| Compound | Space group | System | Functional | Remark | Lattice thermal conductivity κ_L at room temperature with the defect modeled as a massless force-constant perturbation [W m-1 K-1] |
|---|---|---|---|---|---|
| 3C-SiC | F-43m | interstitial Al, charge +3, no free-carrier scattering, 1e20 defects/cm³ | HSE06 (partly with r2SCAN force constants) + T-matrix and Boltzmann transport | the same calculation in r2SCAN missed its lab check on dopants that give free carriers; the defect's scattering is probably a little low; may not be converged in the phonon mesh | 330 |